First-principles data

HSE06 with spin-orbit coupling gives LaCCl [C2/m] a SOC-induced band gap narrowing (HSE06) of 0.00 eV.